DFT results

[r2SCAN+rVV10] hydroxylated m-ZrO₂(-111) surface bearing 2.3 terminal and 2.3 bridging OH plus 2.3 H₂O per nm², reaction O-H* + InMe3 → O-InMe2* + CH4 (first ligand exchange), 1.33 nm² cell: transition-state interatomic distance of the H–C bond made in the reaction = 1.41 Å, transition-state interatomic distance of the In–O bond made in the reaction = 2.17 Å, TS bond length of the O–H bond that is cleaved = 1.23 Å, TS bond length of the In–C bond that is cleaved = 2.45 Å, lower bound on the size of the imaginary frequency along the reaction coordinate at the TS = 1063 cm⁻¹
[r2SCAN+rVV10] hydroxylated α-Al2O3(0001), with 15.3 bridging OH per nm², reaction O-H* + ZnMe2 → O-ZnMe* + CH4 (first ligand exchange), 1.37 nm² cell: TS bond length of the new H-C bond = 1.30 Å, TS bond length of the new Zn-O bond = 2.74 Å, TS bond length of the scissile O-H bond = 1.37 Å, TS bond length of the scissile Zn-C bond = 2.21 Å, lower limit for the imaginary reaction-coordinate frequency of the activated complex = 863 cm⁻¹